According to r²SCAN+rVV10, TeO3 in Pnma, orthorhombic has a heat of formation of -0.99 eV/atom. Measurements on TeO3 (R-3c) find a formation enthalpy of -352 kJ/mol. According to HSE06 + SOC, the junction between In0.6875Ga0.3125As and In0.5Al0.3125Ga0.1875As grown on InP(001) has a conduction band lineup (In0.5Al0.3125Ga0.1875As measured from In0.6875Ga0.3125As) of 0.416 eV, a valence band lineup (In0.6875Ga0.3125As measured from In0.5Al0.3125Ga0.1875As) of 0.220 eV, a calculated band gap Eg of In0.6875Ga0.3125As of 0.477 eV and a calculated band gap Eg of In0.5Al0.3125Ga0.1875As of 1.11 eV. According to r2SCAN, Sc6In2B in Fm-3m, cubic has a mass per unit volume of 4.35 g/cc, an E_hull (compound itself excluded from the hull) of -8 meV/atom, a cohesive energy Ec of 4.40 eV/atom and an electronic density of states at the Fermi level N(EF) of 0.74 per eV per atom. According to r2SCAN, the GaN–amorphous AlTmO3 interface (remark: a learned potential made the glass) has an insulator density of 6.24 g/cc and a high-frequency dielectric constant of the insulator of 3.18.